| Compound | Space group | System | Theory | Remark | Result |
|---|---|---|---|---|---|
| anatase TiO2 | I4_1/amd | Co incorporated on the Ti sublattice, net spin moment: 3 μB for charge +2, 2 μB for charge +1, metastable defect configuration for charge +2 | HSE06 hybrid DFT | the same atoms are lower as another defect; the host also self-traps holes; from an extrapolated curve; such barriers missed their lab check, and real ones can be far lower | classical hole trapping barrier from configuration-coordinate potential energy curves, defect charge +1 before capture 0.04 eV; Marcus-theory energy barrier to hole capture, initial charge +1 0.04 eV |
| amorphous In-Zn oxide (In:Zn = 1:3) | - | O atom (bonded to 4 Zn at 1.90 to 2.05 Å), defect-free, quenched sample 5 | r2SCAN meta-GGA | such values missed their lab check; a learned potential made the glass | NQCC C_Q for ¹⁷O -1.47 MHz; asymmetry ηQ of the quadrupole coupling tensor 0.21 |